Calculated properties

amorphous InGaZnO4 with 6.9 OH per nm², etch step *Zn + *OH + HF(g) + NH3(g) → *Zn-F + H2O(g) + NH3(g) (HF turning OH into H2O, with NH3 as the proton's relay, with its F going to Zn), 1.16 nm² cell by HSE06-D3(BJ)//r2SCAN+rVV10 (remark: not checked against measurements; a higher saddle may lie on the way; one patch of a glass that a learned potential made; the product is barely a minimum; the saddle covers only a later part of the step; the saddle covers only part of the step; the surface is metastable, as it has a lower form) -> barrier for the reverse step, starting from the adsorbed products 0.01 eV
amorphous-phase SiO2, θ(F) = 4.1 nm⁻², etch step (*O)SiF3 + CF3(g) → *O• + SiF3(CF3)(g) (CF3• breaking the last Si-O back bond, from the Si side; once the site has reacted with 2 HF), at a site where one Si atom starts bonded to F at 1.56, F at 1.57, F at 1.57, O at 1.60 Å, 1.45 nm² cell by HSE06-D3(BJ)//r2SCAN+rVV10 with a CCSD(T) cluster correction (remark: this method missed its lab check on barriers; a lower path may exist; one patch of a glass that a learned potential made; one site of one small amorphous model; other bonds change too; semilocal DFT tends to lower or remove radicals' barriers; the surface is metastable, as it has a lower form) -> barrier for the reverse step, starting from the adsorbed products 0.88 eV, effective activation energy Ea,eff (largest uphill climb from any state to a later one, desorption included) 3.64 eV
clean germanium (001) surface with a 2×1 reconstruction, reaction BH3(g) → BH2* + H* (dissociative adsorption; BH2 goes to the B atom and H to the Ge atom) at the two atoms of one dimer (bare Ge and bare B), 2.56 nm² cell by HSE06-D3(BJ)//r2SCAN+rVV10 (remark: r2SCAN+rVV10 missed its lab check on barriers; a higher saddle may lie on the way; a lower path may exist; the saddle covers only a later part of the step; the saddle covers only part of the step) -> reverse activation barrier Ea(rev) 0.12 eV
4H-SiC(0001), with one H on each top Si atom, etch step (*C)Si(OH)3 + H2O(g) + H2O(g) → *CH + H2O(g) + Si(OH)4(g) (H2O breaking the last Si-C back bond, with a second H2O as the proton's relay; once the site has reacted with 2 H2O), 0.98 nm² cell by RPBE//r2SCAN+rVV10 (remark: r2SCAN+rVV10 missed its lab check on barriers; may include the relief of strain in an etched pit; on the hexagonally stacked one of this polytype's two terraces; other bonds change too) -> ΔE‡_rev (adsorbed products → TS) 4.93 eV
clean GaAs(110) surface, etch step *AsH2 + *AsH → *As + AsH3(g) (AsH3 forming from AsH2 and a neighbouring AsH; once the site has reacted with 3 HCl), 1.35 nm² cell by rev-vdW-DF2//r2SCAN+rVV10 (remark: not checked against measurements; the initial surface may have a lower form; the product's form varies between like surfaces) -> ΔE‡_rev (adsorbed products → TS) 0.53 eV
clean GaP(110) surface, etch step *GaCl2 + Cl2(g) → *GaCl2-Cl + Cl (on 1 P), where Cl is shared with Ga (Cl2 splitting its Cl-Cl bond; once the site has reacted with 2 Cl2), 1.25 nm² cell by HSE06-D3(BJ)//r2SCAN+rVV10 (remark: not checked against measurements; a barrierless path may exist; a higher saddle may lie on the way; a lower path may exist; the molecule first splits at other atoms; the saddle covers only a later part of the step; the saddle covers only part of the step) -> backward barrier 0.01 eV
threefold-coordinated Si with two Si and one O neighbours and a dangling bond, near the SiO2/Si(001) interface (model 3), 0.7 Å into the Si from interface 2, total charge 0, reaction: Si• + H2O → Si-OH + H by HISS (remark: one path at one site in one model; the bonds that change differ from those named; the released atom ends up bonded, not free; only one step of a longer route, starting from an intermediate; not checked against measurements) -> backward barrier 1.03 eV
clean AlN(10-10), etch step *AlCl2 + Cl2(g) → *AlCl2-Cl + Cl (on 1 Al and 1 N), where Cl is shared with Al (Cl2 splitting its Cl-Cl bond; once the site has reacted with 2 Cl2), 0.93 nm² cell by ωB97M-V//r2SCAN+rVV10 (remark: not checked against measurements; a barrierless path may exist; a higher saddle may lie on the way; a lower path may exist; other bonds change too; the product is barely a minimum; the product isn't quite the equation's; the saddle covers only a later part of the step; the saddle covers only part of the step) -> barrier height for the reverse reaction 0.00 eV
Si3N4(0001) (β phase) covered by NH2 at 6.0 per nm² and NH at 6.0 per nm², etch step (*N)2(*NH)Si(NH2) + HF(g) + NH3(g) → (*N)(*NH)SiF(NH2) + *NH + NH3(g) (HF breaking the Si-N back bond (to *N), with NH3 as the proton's relay), 1.50 nm² cell by rev-vdW-DF2//r2SCAN+rVV10 (remark: r2SCAN+rVV10 missed its lab check on barriers) -> reverse activation energy from an intermediate 0.23 eV
N vacancy near the interface of Si3N4 on polar Al0.25Ga0.75N surfaces, 5.3 Å into the amorphous Si3N4 from interface 2, the N face, (000-1), of Al0.25Ga0.75N against Si3N4, total charge +2, reaction: H in the N vacancy → the vacancy + H on a nearby anion by r2SCAN (remark: one path at one site in one model; a route with other bond changes is lower; the products have a lower arrangement; not checked against measurements) -> backward barrier 1.28 eV
H-terminated Ge(100)-(2×1) (one H per dimer atom), etch step (*Ge)Ge(OH)3 + H2O(g) → *GeH + Ge(OH)4(g) (H2O breaking the last Ge-Ge back bond; once the site has reacted with 2 H2O), 1.28 nm² cell by r2SCAN+rVV10 (remark: this method missed its lab check on barriers; may include the relief of strain in an etched pit) -> ΔE‡_rev (adsorbed products → TS) 1.38 eV
bare GaSb(110), etch step *Ga + *SbH2 + HBr(g) → *Ga-Br + SbH3(g) (HBr turning SbH2 into SbH3; once the site has reacted with 2 HBr), 1.58 nm² cell by RPBE//r2SCAN+rVV10 (remark: not checked against measurements; a higher saddle may lie on the way; the barrier may be largely the molecule's release from another site; the saddle covers only a later part of the step; the saddle covers only part of the step) -> ΔE‡_rev (adsorbed products → TS) 0.28 eV